Formula; System; Functional; Remark; Isotropic ⁶⁹Ga hyperfine coupling a [MHz]; Axial ⁶⁹Ga hyperfine coupling b (A∥ = a + 2b) [MHz]
wurtzite GaN; Mn_Ga–V_N, charge +1, spin 2, about Cs symmetry, nucleus: Ga with 4 N at 1.94 to 1.96 Å, 3.13 Å from the atom with the most spin, mean of 2 alike; DD-PBE0 on HSE06 geometries; the isotropic part lacks core polarization; 16.7; 1.15